Simulation summary

rev-vdW-DF2//r2SCAN+rVV10 run on MoOCl4 adsorbed on Si(100)-(2×1), with one OH and one H on each dimer, and every OH on the same side of the row, coverage 0.85 per nm², reacted: split into MoCl4 (on O) and O (on Si), 1 Mo-O bond opened (remark: not checked against measurements; other products may be lower) finished: ΔE_ads, reactive, from the gas phase (exothermic < 0) = -2.28 eV
DD-r2SCAN run on monoclinic HfO2 (P21/c), interstitial O, net spin 0 μB at charge +2 and 1 μB at charge +1 finished: (+/2+) CTL above the VBM = 1.19 eV, (+/2+) CTL below the CBM = 5.39 eV